When a shorted capacitor of polar (Pca21) Hf0.5Zr0.5O2 (001) between W(110) electrodes (8 cation planes thick, ordered alloy, bcc W strained to fit the film, abrupt single-domain model, polarization counted from cubic fluorite, with La in place of all the outermost cations and 1/2 O removed for each outermost cation at its top interface, polarized away from the top interface) is calculated with PBEsol on r²SCAN+rVV10 geometries (remark: the same calculation in HSE06 missed its lab check), the electron barrier (interface that the polarization points away from) is 1.97 eV, the electron barrier (interface that the polarization points toward) is 1.65 eV, the hole barrier (interface that the polarization points away from) is 2.07 eV and the hole barrier (interface that the polarization points toward) is 2.39 eV.